HSE06 ΔSCF on r²SCAN+rVV10 geometries predicts that a Cl atom (bonded to B; Cl-B 1.90 Å; one of 2 alike) of intact adsorbed BCl3 on clean (110) surface of GaAs (coverage = 0.74/nm2) (remark: not checked against measurements) has a chemical shift ΔEb of the chlorine 2p3/2 binding energy relative to chlorine bonded to boron in BCl₃ vapour of -2.66 eV.

r²SCAN molecular dynamics gives one impact of a neutral 15 eV Ar atom on clean (101̄0) surface of GaN (incident along the normal, aimed at a point 0.1 Å from the middle of the widest gap between the top atoms, on a line that passes 1.64 Å from N at the top and 1.73 Å from Ga 0.3 Å below the top, slab at 0 K, depths below the host's highest atom, negative above it) (remark: one trajectory, not a mean) a r(projectile–nearest atom) at t = 64.4 fs of 2.40 Å, a r(projectile–nearest atom) at t = 84 fs of 2.70 Å, a r(projectile–nearest atom) at t = 98.1 fs of 3.14 Å, a r(projectile–nearest atom) at t = 112.1 fs of 3.37 Å and a r(projectile–nearest atom) at t = 126.1 fs of 3.65 Å.